{"formula": "Hf4Te3Se", "sg": "C2", "xc": "N12-SX", "remark": "doubtful: it includes the strain energy of another functional's geometry", "energy of mixing from HfSe and HfTe in the I41md structure [meV/atom]": 43.32}